{"compound": "BaSrSn₂N₄", "space_group": "#82", "method": "rev-vdW-DF2", "calculated band gap [eV]": 1.26}